Simulation summary

compound, space group, case, functional, result
TiCo2B4, Immm, "(101) surface, ending in half a plane of Ti over B", r2SCAN, surface energy 3.56 J/m²
GeVO₂(01-12) slab, "R-3m, #166", "top layer O, then GeV", r2SCAN, outer atoms move out from slab middle (O) -0.03 Å
CuAlTeS, Cc, Ni on Cu's site, r²SCAN with HSE06 band edges, unpaired electrons (charge +1) 2; unpaired electrons (charge 0) 1; unpaired electrons (charge -1) 0.00
C₆H₁₅NO₈(101) slab, "P2₁, #4", "top layer H, then 2 H (out of C₂H₃O₅), CH, CH (out of CH₂), N, H (out of 3 H), HO, H, O, 2 H (out of 3 H), 2 H, H (out of CH₂), O, C₂HO₅ (out of C₂H₃O₅) and C₄H₂, from the bulk band edges", r²SCAN+rVV10, electron affinity 0.16 eV